We ran DFT (PBEsol) on B substituting for Si at the Σ3 (112)[1-10] symmetric tilt grain boundary in diamond-cubic Si (q = -1, boundary area per solute 1.45 nm²) (remark: not checked against measurements; no finite-size charge correction; its zero is rough, as the thin grains aren't like the bulk) and found that its solute segregation energy to the lowest-energy site from a substitutional site in bulk Si (negative if bound) is -0.22 eV.